DFT results

At the r²SCAN on HSE06 geometries level, interstitial N next to interstitial N in 4H-SiC (P63mc) (4H polytype, charge +1, spin 1/2, about C1 symmetry) (remark: this charge is never the stable one) shows a total spin-up minus spin-down population of the C atoms of 0.42 electrons, a total spin-up minus spin-down population of the N atoms of 0.36 electrons and a total spin-up minus spin-down population of the Si atoms of 0.22 electrons.

At the r²SCAN ΔSCF on r²SCAN+rVV10 geometries level, a W atom (in C10H24N3W; bonded to 3 N, and to N of the surface) of the adsorbed product of the step N-H* + W(NtBu)2(NMe2)2 → N-W(NtBu)2(NMe2)* + HNMe2 on β-Si3N4(0001) with 6.0 NH2 and 6.0 NH per nm² (coverage 0.67 per nm²) (remark: not checked against measurements; the product may have lower forms; less sure for a transition metal in a compound) shows a core-level W 4f7/2 binding-energy shift (relative to W bonded to 4 N in gaseous W(NtBu)2(NMe2)2) of -0.81 eV, an initial-state part of the W 4f7/2 shift (relative to W bonded to 4 N in gaseous W(NtBu)2(NMe2)2) of -0.03 eV and a final-state (screening) part of the W 4f7/2 shift (relative to W bonded to 4 N in gaseous W(NtBu)2(NMe2)2) of -0.78 eV.

At the ωB97X-D3(BJ) level, gaseous WOCl4(OH2)⁺ (doublet, cation of: aquatetrachlorooxotungsten) shows a shortest distance from the central tungsten atom to a ligand oxygen atom of 1.654 Å, a longest centre–ligand distance r_max(W–O) of 2.359 Å, a shortest distance from the central tungsten atom to a ligand chlorine atom of 2.214 Å, a longest centre–ligand distance r_max(W–Cl) of 2.412 Å, a smallest angle subtended at tungsten by two bonded chlorine atoms of 63 degrees and a largest ∠Cl–W–Cl of 153 degrees.

According to ωB97M-V/SMD//B3LYP-D4, the first intermediate in the aqueous cleavage of the Sn-O bond of Sn(OH)2F-OSn(OH)3 (a cluster model of SnO2) by HF with H3O⁺ (3 further explicit waters, etchant at 1 mol/L, its parts already together, a path on which the metal first binds the new group; at this point: with the bond whole and a new group other than water on the metal) has a WBI of the Sn–O bond to the leaving group of 0.42, an intrinsic atomic orbital partial charge on the central tin atom of 2.08 e and a net atomic charge of the leaving O from IAO population analysis of -0.85 e.

At the DFT (r2SCAN) level, SnO2 (tetragonal, P42/mnm) with 3.12% Cl occupancy of the O site (1.7×10²¹ cm⁻³) (periodic array of neutral dopants, at the undoped r2SCAN lattice, a competing form, site symmetry m) (remark: not checked against measurements) shows an energy relative to the preferred form with site symmetry mm2 of 0.00 eV, a mean bond distance between the chlorine atom and its first neighbours of 2.392 Å, a d_min(Cl–NN) of 2.361 Å, a longest Cl nearest-neighbor bond length of 2.407 Å and a distance of Cl from the ideal lattice position of 0.20 Å.

At the r²SCAN+rVV10 level, the removal of one surface atom as TiF4(g) on fluorinated TiO2(110) (rutile, rearranged, with terminal F and μ-F) + 7.0 adsorbed HF per nm² (periodic surface cell, 1.15 nm² in area) (remark: not checked against measurements; a rebuilt layer, which a real surface needn't reach; an upper bound; sensitive to the slab's thickness) shows a ΔE_rem (minimum over sites found, any ligands supplied by the surface) of 1.52 eV.

At the a collision-limit estimate on ωB97M(2)//PBE0-D3(BJ) level, the gas-phase reaction Ti(NMe2)2(OH)2 → Ti(NMe2)(OH)2 + NMe2 (remark: not checked against measurements) shows a log10 k∞ (s⁻¹), upper bound, 200 °C of -14.4, a log10 k∞ (s⁻¹), upper bound, 300 °C of -8.5 and a log10 k∞ (s⁻¹), upper bound, 400 °C of -4.3.

According to rev-vdW-DF2, free-standing 1T-SnSe2 monolayer with an Sn interstitial inside the layer (remark: depends on the cell's size; the same atoms are lower as another defect; such values missed their lab check) has a transition level ε(+/0) measured from the VBM of 0.33 eV, a transition level ε(+/0) measured down from the CBM of 0.39 eV and a defect level ε(+1/0) with respect to the vacuum level of -5.85 eV.

According to DFT (PBEsol), a single Mo adatom on fluorinated α-Al2O3(0001), with 15.3 bridging F per nm² (unreacted with the surface) (remark: the same calculation in r2SCAN+rVV10 missed its lab check) has a −E_ads, relative to the free atom (positive for stable adsorption) of 0.01 eV.

At the DFT (r2SCAN) level, an In atom (with a share of the trapped electrons; neighbours O at 2.13, 2.15, 2.19 and 2.33 Å; nearest metal Ga at 2.73 Å; 4.96 Å from the defect) at an O vacancy holding one H (charge -1; as H on metal; the missing O was bonded to 3 Ga; nearest metals Ga at 1.9 Å, Ga at 2.4 Å, Ga at 2.5 Å, Ga at 2.7 Å and Zn at 3.4 Å) in amorphous InGaZnO4 (cooled at 3 K/ps) (remark: not checked against measurements; a learned potential made the glass; it may ionize in a larger cell; metals trap two of the electrons, and in HSE06 such forms are almost never as stable as charge +1; without the cell's charged background, about 0.2 eV higher per unit of positive charge; with the core hole its sign may differ) shows an In 1s BE shift (initial state only) vs. mean In BE of the defect-free film of 0.25 eV and an initial-state In 1s core-level shift (CLS) from the same atom's binding energy in the pristine structure of -0.24 eV.

According to r²SCAN on r²SCAN+rVV10 geometries, a surface O atom (bonded to H and Si, and to Hf of the adsorbate; level with the adsorbate-free surface's top heavy atom) beside the adsorbed product of the step O-H* + Hf(NEt2)4 → O-Hf(NEt2)3* + HNEt2 on α-cristobalite SiO2 (101) with silanol number αOH = 4.9 nm⁻² (single silanols) (surface coverage 0.61 nm⁻²) (remark: the product may have lower forms) has an initial-state Bader charge of O (no core hole) of -1.52 e and a Bader charge of O with the core hole (hole charge included) of -0.94 e.

At the rev-vdW-DF2 level, adsorbed NO on Mo(110) with preadsorbed O at 10.7 atoms/nm² (slab area 1.12 × 10⁻¹⁴ cm² per cell) (remark: the layer rearranges into a higher form than its reference, and a lower one may exist; the layer has a lower arrangement that the search missed) shows a shortest N-Mo distance (adsorbate N, surface Mo) of 2.02 Å, a shortest O-Mo distance (adsorbate O, surface Mo) of 2.16 Å and an adsorbate N–O bond length of 1.40 Å.

At the LAK on r²SCAN geometries level, Zr-doped InGaZnO4 (R3m, 11.1% of In sites substituted, 1.4×10²¹ cm⁻³) (crystalline, Ga and Zn in distinct layers, ordered neutral dopants, lattice constants fixed at pristine r2SCAN values, SOC neglected) (remark: not checked against measurements) shows a free-electron density normalized to the dopant density (n/N_dop) of 1.

At the RPBE//rev-vdW-DF2 level, the elementary step Si(CH3)2* + * → SiCH3* + CH3* on W(110) shows an Ea from the adsorbed reactant of 0.15 eV.

According to DFT (LDA), polar orthorhombic (Pca21) ZrO2 with Bi on 12.5% of the cation sites and compensating vacancies on 3.12% of the O sites (no applied stress, random alloy modelled by one Zr28Bi4O62 SQS, single-domain, axis convention: 1 the longest axis, 3 parallel to P on the fluorite-referenced branch) (remark: not checked against measurements; uncertain, as one strain is very soft) has a 33 component of the piezoelectric strain tensor d of -4.0 pm/V, a 31 component of the piezoelectric strain tensor d of -0.7 pm/V, a 32 component of the piezoelectric strain tensor d of -4.0 pm/V, a 15 component of the piezoelectric strain tensor d of -4.0 pm/V and a 24 component of the piezoelectric strain tensor d of 10.4 pm/V.

At the PBEsol + non-self-consistent spin-orbit coupling on rescaled r²SCAN geometries level, hexagonal niobium disilicide (P6222) (remark: not checked against measurements) shows an area-normalized bulk ballistic conductance G_bal/A along [11-20] at 300 K of 0.360 ×10¹⁵ S/m².

At the PBE0-D3(BJ)//ωB97X-D3(BJ) level, the gas-phase dissociative ionization e⁻ + Ge(O)Me2 → Ge(O)Me⁺ + CH3 + 2 e⁻ (remark: not checked against measurements) shows a thermochemical onset at 0 K of 10.87 eV.

According to r²SCAN+rVV10//rev-vdW-DF2, the surface reaction MoO(H2O)(NH)(ads) → MoO(NH)(ads) + H2O(ads) on Mo/N-terminated β-Mo2N(001) (remark: this method puts whole depositions too far uphill) has a reaction energy E_rxn, non-interacting separate adsorbates of -0.01 eV.

At the r²SCAN-D4//ωB97X-D3(BJ) level, vapor-phase TaCl5(NH3) splitting into neutral TaCl5 and NH3 fragments (remark: not checked against measurements) shows a bond dissociation energy at 0 K of 1.16 eV.

At the DFT (PBEsol) level, the Si vacancy on the Pd-terminated (10-11) surface of Fe2P-type Pd2Si (unreconstructed surface, lowest-energy termination) (remark: the same calculation in r2SCAN missed its lab check on pure metals' adatoms; a lower path may exist; a lower form of the defect may exist; the crystal distorts easily, so it may depend on the cell) shows a hopping barrier along [010] of 1.44 eV, an E_f + Em, diffusion ∥ [010], stoichiometric, 300 °C of 1.96 eV, an Em (⊥ [010]) of 1.73 eV and a diffusion activation energy normal to [010], including the defect formation energy, for the stoichiometric crystal at 300 °C of 2.25 eV.

At the RPBE level, a single Rh atom adsorbed at a close-packed step of Cu(100) (remark: the same calculation in r2SCAN+rVV10 missed its lab check on barriers; the adatom is metastable, as it's lower once it enters or rearranges the surface) shows a terrace hopping barrier, upper terrace of 0.864 eV, a step-edge diffusion barrier (hopping along the step's foot) of 0.430 eV, a hopping barrier for interlayer transport down the step, measured from the upper-edge site of 1.371 eV, an Ehrlich–Schwoebel barrier for hopping (step-descent saddle energy minus terrace saddle energy) of 0.486 eV, a push-out barrier for step descent, from the upper edge of 0.470 eV and an ES barrier for descent by exchange, E_saddle(step) − E_saddle(terrace) of -0.415 eV.

At the RPBE level, orthorhombic B3Nb2 (Cmcm) (remark: not checked against measurements) shows a (ρ₀λ)_a, constant mean free path of 11.1 ×10⁻¹⁶ Ω m², a (ρ₀λ)_b, constant mean free path of 14.4 ×10⁻¹⁶ Ω m², a c-axis ρ₀λ figure of merit in the constant-mean-free-path approximation of 8.63 ×10⁻¹⁶ Ω m² and an orientation-averaged ρ₀λ figure of merit in the constant-mean-free-path approximation of 10.9 ×10⁻¹⁶ Ω m².

According to r²SCAN+rVV10, SiMeCl3 adsorbed on bare CoSi2(111), ending in a Si-Co-Si trilayer (adsorbed without dissociation, 0.91/nm²) (remark: at best metastable, as a reacted form is lower in r2SCAN+rVV10) has a net charge of the adsorbed species by Bader partitioning of -0.04 e and a work function change upon adsorption of 0.04 eV.

At the RPBE//rev-vdW-DF2 level, orthorhombic Ru4Si3 (Pnma) shows an enthalpy of formation of -0.52 eV per atom.

At the harmonic transition-state theory on r²SCAN+rVV10//rev-vdW-DF2 level, the splitting of AlH(CH3)Br* into AlHBr* and CH3* on the Al3Ta(110) surface with aluminum as the outermost layer (remark: the same calculation in rev-vdW-DF2 missed its lab check on barriers) shows a log10 of the forward rate constant in s⁻¹ at 200 °C of 5.3, a log10 of the forward rate constant in s⁻¹ at 300 °C of 6.8, a log10 of the forward rate constant in s⁻¹ at 400 °C of 7.9, a log10 of the backward rate constant in site⁻¹ s⁻¹ at 300 °C and unit coverages of 13.1 and a base-10 logarithm of the reactive sticking coefficient at 300 °C of 0.0.

At the DD-r²SCAN level, an In monovacancy (V_{In}) in cubic diindium trioxide (In site with 6 O ligands, mean bond length 2.19 Å, net spin moment 3 μB when the charge is +2 and 2 μB when it is +1) (remark: the same atoms are lower as another defect; the spin is unsure; the host also self-traps holes; from an extrapolated curve; such barriers missed their lab check, and real ones can be far lower) shows a ΔEb for hole capture, q = +1 (classical, from potential energy curves along the configuration coordinate) of 0.00 eV.

At the DFT (r2SCAN) level, a Ga atom (bonded to 5 O; 3.84 Å from the defect) at an O vacancy holding two H (charge +2; as one H on metal and a hydroxyl; the missing O was bonded to 2 Ga and 2 Zn; nearest metals Ga at 1.8 Å, Zn at 2.2 Å, Ga at 2.3 Å, Zn at 2.5 Å and Ga at 3.2 Å) in amorphous Ga-Zn-O with Ga:Zn = 5:1 (remark: such values missed their lab check; a learned potential made the glass) shows a ⁷¹Ga C_Q of -24.4 MHz and a η (EFG) of 0.89.

At the transition-state theory on r²SCAN+rVV10 level, one CH4 molecule in hydrogenated amorphous silicon carbonitride (SiCN:H) with 21% H (modelled as Si46N32C26H28) (remark: not checked against measurements; the glass is a bond-switching model; for the intact gas, which may also react with the glass; uncertain by an order of magnitude or more; a real film may be far more permeable) shows a log10 of the permeability coefficient in mol/(m·s·Pa) at infinite dilution and 25 °C, median over 5 simulation cells of -67.1, a log10 of the permeability coefficient in mol/(m·s·Pa) at infinite dilution and 200 °C, median over 5 simulation cells of -48.1 and a log10 of the permeability coefficient in mol/(m·s·Pa) at infinite dilution and 400 °C, median over 5 simulation cells of -38.5.

According to transition-state theory on CCSD(T)//PBE0-D3(BJ) with Lindemann falloff, the gas-phase reaction Al(N(CH3)2)(CH3)2 → AlH(CH3)2 + CH3NCH2 (remark: the same calculation in ωB97M-V missed its lab check on main-group rates; the saddle lies below the separated products) has a log10 of the rate constant in s⁻¹ at 300 °C in 100 Pa of N2 of -2.0.

According to r²SCAN+rVV10, a lone Ru adatom at an A step (square microfacet) of Ru(0001), with Ti at every third step-edge site (remark: the adatom is metastable, as it's lower once it enters or rearranges the surface; the slab's magnetism may be an artefact; the added element's arrangement is assumed) has an energy at the lower step edge relative to the terrace of -1.228 eV.

At the DFT (PBEsol) level, N-for-O substitution in the TiN(001)/a-Ta2O5/TiN(001) stack (excess O: 5.2 nm⁻²) (mixed Ta/Ti site (1 Ta, 1 Ti), 2.0 Å from the electrode's outermost plane at interface 1, 8.6×10¹³ cm⁻²) (remark: one site in one model; not checked against measurements) shows an E_form (EF = electrode Fermi level, μ referenced to molecular N2 and O2) of 3.70 eV.

According to DFT (r2SCAN), an O atom (bonded to 1 In, 1 Ga and 1 Zn; 2.93 Å from the defect) at an O vacancy (charge 0; the missing O was bonded to 1 In and 3 Zn; nearest metals In at 1.7 Å, Zn at 2.0 Å, Zn at 2.3 Å, Zn at 2.5 Å and Zn at 3.4 Å) in amorphous In-Ga-Zn-O (In:Ga:Zn = 3:1:2) (remark: such values missed their lab check; a learned potential made the glass; it may ionize in a larger cell) has a C_Q(¹⁷O) of 5.58 MHz and a η (EFG) of 0.57.